Calculated properties

SrAuP in P63/mmc, (11-20) surface, 4.3 Å film by sX-LDA => computed smallest direct gap 1.132 eV
TlCl in Fm-3m, (001) surface, 19.0 Å film by r2SCAN => computed smallest direct gap 3.216 eV; vs experiment: bulk TlCl (Pm-3m): smallest direct gap = 3.42 eV
MgZn2SSe2 in Imm2 by HSE12 => computed smallest direct gap 3.178 eV
bismuth rhodium bromide (BiRhBr6) in C2, No. 5, 2D form, thickness of 2 layers by r2SCAN+rVV10 => computed smallest direct gap 1.770 eV
cadmium mercury zinc telluride (CdHg2Zn2Te5) in I-4m2, No. 119, (100) slab, thickness t = 4.5 Å by HSE06 => computed smallest direct gap 2.239 eV
ReTe2 in P-1, sheet, 2 layers by HSE06+D3 => computed smallest direct gap 1.423 eV, hole effective mass (harmonic mean over directions) 1.036 m0
Ga3AlPSb3 in P3m1, No. 156, (11-20) slab, thickness t = 6.3 Å by r2SCAN => computed smallest direct gap 0.698 eV
sodium beryllium phosphide (NaBeP) in P4/nmm, No. 129, (100) slab, thickness t = 9.4 Å by HSE06 => computed smallest direct gap 1.834 eV
calcium zinc oxide (Ca2ZnO3) in Cmc21, No. 36, (110) slab, thickness t = 11.2 Å by HSE06 (remark: doubtful: the cells may differ in a second way, such as a distortion that only some of them made, so their differences needn't come from the stated change) => computed smallest direct gap 3.080 eV
lithium cerium nitride (Li2CeN2) in P-3m1, No. 164, (10-11) slab, thickness t = 8.0 Å by HSE06 => computed smallest direct gap 2.757 eV
scandium sesquisulfide in C2/c, No. 15, (010) slab, thickness t = 21.7 Å by optB86b-vdW => computed smallest direct gap 1.197 eV; vs experiment: bulk Sc2S3 (Fddd): band gap = 2.8 eV
InGa3P2As2 in Cm, No. 8, (010) slab, thickness t = 8.0 Å by HSE06@PBE => computed smallest direct gap 2.107 eV